According to HSE06 ΔSCF on r2SCAN geometries, a Ga atom (with a share of the trapped electrons; neighbours O at 1.85, 1.88 and 1.89 Å; nearest metal Zn at 2.48 Å; 1.71 Å from the defect) at an O vacancy (charge 0; the missing O was bonded to 1 Ga and 2 Zn; nearest metals Zn at 1.6 Å, Ga at 1.7 Å, Zn at 1.8 Å, Zn at 2.7 Å and Zn at 3.3 Å) in amorphous-phase InGaZnO4 (remark: not checked against measurements; a learned potential made the glass) has a core-level Ga 2p binding-energy shift (relative to its element's mean in the defect-free film) of -0.44 eV.
According to HISS, Cu on Si's site in diamond cubic Si in Fd-3m (net spin 1 μB at charge 0 and 0 μB at charge -1) (remark: the spin is unsure; a lower electronic state was found; a real capture probably passes through an excited state; such barriers missed their lab check, and real ones can be far lower) has a Marcus capture barrier (electron capture at charge 0) of 0.11 eV and a Marcus capture barrier (hole capture at charge -1) of 0.08 eV.
According to HSE06 on r2SCAN+rVV10 geometries, w-AlN:Lu with Lu at 16.7% of cation sites ((0001) thin film under +2% biaxial strain, one quasirandom Al40Lu8N48 supercell) (remark: this method missed its lab check) has a calculated band gap (counting any defect levels) of 4.6 eV.
At the HSE06 level, interstitial Na in BN in F-43m (with the pure elements as reservoirs) (remark: a lower state may be missing; not checked against measurements) shows a formation energy with Fermi level in mid gap of 13.63 eV, a most stable charge with Fermi level in mid gap of 1 e, a formation energy with Fermi level at valence band top (charge +1) of 10.73 eV and a formation energy with Fermi level at valence band top (charge 0) of 15.49 eV.
According to harmonic transition-state theory on RPBE//rev-vdW-DF2, the reaction Ru(PhEt)(chd)* → Ru(cyclo[C(CHCH3)CHCHCHCHCH])(chd)* + H* on Ru(0001) precovered with 10.1 H per nm² (1.59 nm² cell, PhEt: ethylbenzene, chd: 1,3-cyclohexadiene) (remark: the search may have missed a lower arrangement of the layer; may be too fast, as any rise to the separated fragments isn't counted; the reactant is unbound in this method, so this means little) has a log10 of the forward rate constant in s⁻¹ (200 °C) of 8.7, a log10 of the forward rate constant in s⁻¹ (300 °C) of 9.4 and a log10 of the forward rate constant in s⁻¹ (400 °C) of 10.0.
At the rev-vdW-DF2 level, the band of the bend of OH bonded to Hf (2 modes per cell) at the reacting site before the step Hf-O-H* + SiH3(NiPr2) → Hf-O-SiH3* + HNiPr2 (earlier: HfCl4 binds at O-H and loses Cl as HCl, then H2O replaces the grafted group's Cl with OH, releasing HCl (three times)) on hydroxylated (101) face of α-cristobalite SiO2 with 4.9 OH nm⁻² present as single silanols (simulation cell of 1.6 nm²) (remark: not checked against measurements; less sure, as it couples to atoms that were held) shows an infrared intensity (per cell, field normal to the surface) of 4.1 km/mol.
According to r2SCAN+rVV10//rev-vdW-DF2, the reaction CH3NH2* → CH3* + NH2* on Ni-terminated δ-Ni2Si(100) (axes b < a < c) (remark: the same calculation in rev-vdW-DF2 missed its lab check) has an activation barrier from the adsorbed reactant of 1.94 eV and an energy of the transition state relative to the gas-phase reactant of 0.35 eV.
At the r2SCAN on r2SCAN+rVV10 geometries level, a surface Hf atom (bonded to 6 O, and to Cl of the adsorbate; 1.6 Å below the adsorbate-free surface's top heavy atom; one of 2 alike) beside the adsorbed product of the step O-H* + TiCl4 → O-TiCl3* + HCl on OH-terminated m-HfO2(-111) (terminal OH: 2.3 nm⁻², bridging OH: 2.3 nm⁻²) (at a coverage of 0.76/nm²) (remark: the product may have lower forms) shows a Bader charge of Hf (ground state) of 2.64 e and a Bader charge of Hf (with the core hole, counting its charge) of 2.78 e.
According to scalar-relativistic CCSD(T), a two-atom system of uncharged C and Lu in free space (pair energy minus the sum of the isolated-atom energies, lowest state found) (remark: not checked against measurements) has an interaction energy (0.2 Å apart) of 6868.2 eV, an interaction energy (0.25 Å apart) of 4162.2 eV, an interaction energy (0.35 Å apart) of 1827.3 eV, an interaction energy (0.4 Å apart) of 1262.5 eV, an interaction energy (0.45 Å apart) of 893.1 eV and an interaction energy (0.5 Å apart) of 647.6 eV.
According to HSE06, O_i in a-In-Zn-O (In:Zn = 1:2) (at a site where it rests at charge 0 as a peroxide ion, with O bonded to Zn at 1.94 Å, In at 2.29 Å, In at 2.55 Å, and O bonded to Zn at 1.99 Å, In at 2.18 Å) (remark: a learned potential made the glass; not checked against measurements, and a related check on crystals missed; one site in one model) has a transition level above valence band (0/-2) of 1.10 eV.
According to HSE06 on r2SCAN geometries, a Ga atom (bonded to 4 O; to 5 O without the defect; 3.27 Å from the defect) at an O vacancy (charge +2; the missing O was bonded to 1 In and 3 Ga; nearest metals In at 2.0 Å, Ga at 2.2 Å, Ga at 2.4 Å, Ga at 2.8 Å and Ga at 3.3 Å) in amorphous In-Ga oxide (In:Ga = 1:5) (remark: such values missed their lab check; a learned potential made the glass; includes a lasting rearrangement of the glass) has a quadrupole coupling C_Q of ⁷¹Ga of -22.2 MHz.
According to HSE06 (relaxed in HSE06) + transition-state theory with r2SCAN prefactors, H interstitial in amorphous In-Ga-Zn-O (In:Ga:Zn = 1:3:2) (N = 168 atoms, sample 1) (remark: a learned potential made the glass; the activation energy is too high, to judge by measurements) has a log10 of the defect's diffusivity in cm²/s (charge +1, at 100 °C) of -19.8, a log10 of the defect's diffusivity in cm²/s (charge +1, at 200 °C) of -15.8, a log10 of the defect's diffusivity in cm²/s (charge +1, at 300 °C) of -13.2 and a log10 of the defect's diffusivity in cm²/s (charge +1, at 400 °C) of -11.4.
According to ωB97M-V without VV10//ωB97X-D3(BJ), gaseous GaCl2(OSiH3) (name: dichloro(siloxo)gallium) (remark: not checked against measurements) has a mean static electronic polarizability of 12.3 Å³.
At the rev-vdW-DF2//r2SCAN+rVV10 level, the reaction Hf* + 4 F* + CH4(g) → Hf vacancy + HfF3(CH3)(g) + HF(g) at a top Hf atom (originally bonded to 6 F) on amorphous form of HfOF2 (cell area 1.39 nm²) (remark: r2SCAN+rVV10 missed its lab check on which materials etch; one site of one small amorphous model) shows an overall reaction energy per atom removed of 4.46 eV.
At the r2SCAN on r2SCAN+rVV10 geometries level, a surface Mo atom (bonded to 2 O and 10 Mo, and to S of the adsorbate; 1.1 Å below the adsorbate-free surface's top heavy atom) beside reacted HexSH (split into C6H13S (on Mo) and H (on Mo)) on Mo(110) with one threefold-site O atom per two top-layer Mo atoms (2×1 periodicity) (at a coverage of 0.89/nm²) (remark: other products may be lower) shows a Bader charge of Mo (ground state) of 0.74 e and a Bader charge of Mo (with the core hole, counting its charge) of 0.27 e.
At the scalar-relativistic r2SCAN level, an isolated pair of neutral Cl and Mn atoms (lowest electronic state found, positive if the Mn end is positive) shows a dipole moment (0.2 Å apart) of -4.54 D, a dipole moment (0.25 Å apart) of -4.12 D, a dipole moment (0.3 Å apart) of -4.34 D, a dipole moment (0.35 Å apart) of -3.24 D, a dipole moment (0.4 Å apart) of -0.44 D and a dipole moment (0.45 Å apart) of 4.21 D.
At the optB88-vdW//r2SCAN+rVV10 level, tricarbonyl(trimethylenemethane)ruthenium adsorbed on a full inhibitor layer of pyridine (bound by pyridine → C5H4N* + ½ H2; 4.7 per nm²) on clean Cu(111) surface (supercell area of 1.48 nm²) (remark: not checked against measurements) shows a molecular adsorption energy (negative if bound) of -0.61 eV.
According to r2SCAN+rVV10, a threefold-coordinated Si atom bonded to two O and one Si near the interface of SiO2 on Si0.75Ge0.25(110) strained to the in-plane lattice constant of Si (1.4 Å into the amorphous SiO2 from interface 1, total charge 0, reaction: Si• + NH3 → Si-NH2 + H) (remark: one path at one site in one model; the released atom ends up bonded, not free; an end point may not be fully relaxed; the path dips below its end; not checked against measurements) has an energy of the final state relative to the neutral dangling bond alone and NH3 in the gas of -0.52 eV.
At the r2SCAN+rVV10 level, a neutral In atom on Ga's site in clean (110)-oriented GaAs surface (surface supercell of 1.35 nm²) (remark: this method missed its lab check) shows a segregation energy from the sixth atomic layer to the top atomic layer (negative if favourable) of -0.22 eV, a segregation energy from the sixth atomic layer to the second atomic layer (negative if favourable) of -0.11 eV, a segregation energy from the sixth atomic layer to the third atomic layer (negative if favourable) of -0.02 eV and a segregation energy from the sixth atomic layer to the fourth atomic layer (negative if favourable) of 0.00 eV.
According to optB88-vdW//rev-vdW-DF2, the splitting of surface-bound CH3C(C)C(C)CH3 into 2 surface-bound CH3CC fragments on the ruthenium/silicon-terminated (110) face of CsCl-type RuSi (remark: the same calculation in rev-vdW-DF2 missed its lab check) has an activation barrier from the adsorbed reactant of 1.82 eV.
According to LAK on r2SCAN geometries, bromine-doped SnO2 (space group P42/mnm) with 3.12% of the oxygen substituted (1.7×10²¹ dopant atoms/cm³) (periodic array of neutral dopants, at the undoped r2SCAN lattice, site symmetry m, no spin-orbit coupling) (remark: the same calculation in HSE06 missed its lab check; another form is close in energy, and other methods may prefer it) has a calculated change in the band gap on doping (between the host-like band edges) of 0.017 eV.
According to r2SCAN+rVV10, the reaction Si-C + HF → Si-F + H-C of one molecule with one Si-C bond in hydrogenated amorphous silicon carbide (SiC:H) with 42% H (modelled as Si40C44H60) (at the bond with the lowest transition state found) (remark: barely checked against measurements; the glass is a bond-switching model; probably about 0.2 eV too low, to judge by coupled cluster on molecules) has an activation barrier (from the molecule's lowest state beside the bond) of 0.94 eV.
According to RPBE//r2SCAN+rVV10, the reaction O-H* + SiMe3(NMe2) → O-SiMe3* + HNMe2 (first ligand exchange) on hydroxylated α-Al2O3(1-102), with 4.1 terminal OH and 4.1 bridging OH per nm² (surface supercell of 1.22 nm²) (remark: r2SCAN+rVV10 missed its lab check on barriers; other bonds change too; the saddle may be that of another motion) has an activation barrier (from the adsorbed state) of 0.53 eV, a transition-state energy (relative to the separated reactants) of 0.67 eV, a reverse barrier (from the adsorbed products) of 0.73 eV and an overall barrier (largest rise from any state to a later one, desorption included) of 0.92 eV.
According to rev-vdW-DF2, the HCl(a) → Cl(a) + H(a) dissociation step on the Al-terminated RuAl(100) facet (remark: this method missed its lab check; no saddle was found on the path) has an energy of the proposed path's top above the adsorbed reactant of 0.15 eV and an energy of the proposed path's top relative to the gas-phase reactant of -0.14 eV.
At the r2SCAN+rVV10 level, AlEt3 adsorbed on 4H-SiC(0001), with one OH on each top Si atom (molecularly adsorbed at 1.02 per nm²) (remark: an idealized termination) shows a net Bader charge on the adsorbate of 0.07 e and a vacuum level shift on adsorption of 0.68 eV.
According to transition-state theory on optB88-vdW//r2SCAN+rVV10, tetrakis(dimethylamido)zirconium adsorbed on a full inhibitor layer of bis(dimethylamino)dimethylsilane (bound by SiMe2(NMe2)2 + H* → SiC4H12N* + C2H7N; 2.3 per nm²), less one molecule per cell, on hydroxylated monoclinic ZrO2(-111), with 4.5 bridging OH per nm² (1.33 nm² cell, gas at 10 Pa) (remark: not checked against measurements; with estimated vibrations) has a log10 of the equilibrium fractional coverage by the intact molecule, ignoring reactions (250 °C) of -2.1.
At the transition-state theory on PBEsol level, a single Ru adatom at an A step (with a square microfacet) of Pt(111) (remark: the same calculation in r2SCAN+rVV10 missed its lab check on barriers; the adatom is metastable, as it's lower once it enters or rearranges the surface; the prefactor is assumed, and may be tenfold off) shows a rate per path of descending the step by exchange (25 °C) of 1.2e+10 s⁻¹, a rate per path of descending the step by exchange (100 °C) of 3.6e+10 s⁻¹ and a rate per path of descending the step by exchange (250 °C) of 1.3e+11 s⁻¹.
According to transition-state theory on HSE06-D3(BJ)//r2SCAN+rVV10, the reaction O-H* + Ru(PhEt)(Et-chd) → O-Ru(PhEt)(Et-chd·H)* (Ru(PhEt)(Et-chd) = (1-ethyl-1,4-cyclohexadiene)(ethylbenzene)ruthenium) on β-Si3N4(0001) with 6.0 × 10¹⁴ cm⁻² OH and 6.0 × 10¹⁴ cm⁻² NH (A = 1.50 nm², P = 10 Pa) (remark: r2SCAN+rVV10 missed its lab check on sticking probabilities; a lower path may exist; the product can fall back, so it assumes a further step that takes 1 s; the slab has a lower form) has a log10 of the net rate per site in s⁻¹, ignoring competing reactions (150 °C) of -14.3, a log10 of the net rate per site in s⁻¹, ignoring competing reactions (250 °C) of -14.6, a log10 of the net rate per site in s⁻¹, ignoring competing reactions (350 °C) of -14.9 and a log10 of the net rate per site in s⁻¹, ignoring competing reactions (450 °C) of -15.1.